compound & symmetry & system & method & remark & result \\
\hline
gas-phase reaction Ag(acnac) → Ag + acnac & - & acnac: 4-methylamino-3-penten-2-onato & CCSD(T)//PBE0-D3(BJ) & not checked against measurements & BDE at 298 K 223.0 kJ/mol \\
Si(100)-(2×1):H surface (one H per dimer atom) after substitution of Br for H at 5.1 sites/nm² & - & recoil ejection of Br from the surface, outermost Br coordinated to 1 Si of the surface, kicked straight out along the normal, lateral cell area 1.18 nm², 0 K & HSE06 on r2SCAN geometries & the same calculation in r2SCAN missed its lab check on differences between elements' cohesive energies & E_removal (neutral Br to infinite separation, unrelaxed) 3.52 eV \\
H_i (intralayer) in free-standing monolayer 1T-PtSe₂ & - & - & rev-vdW-DF2 & the same atoms are lower as another defect; such values missed their lab check & (+/0) donor level above the valence band -0.20 eV; donor ionization energy (+/0) 1.50 eV; charge-state transition energy E(+1/0) on the absolute vacuum scale -6.06 eV \\
cubic BN & F4̄3m & Hᵢ, global-minimum configuration found for each charge state & DD-r2SCAN & not checked against measurements & lowest diagonal component of the elastic dipole tensor in its principal axes, for charge state +1 and a Fermi level at the valence band edge (positive if it swells the crystal) 3.4 eV; middle eigenvalue of the elastic dipole tensor, charge state +1, E_F at the valence band maximum (positive for lattice expansion) 5.6 eV; largest principal value of the elastic dipole tensor in charge state +1 with the Fermi level at the VBM (positive for lattice expansion) 21.8 eV \\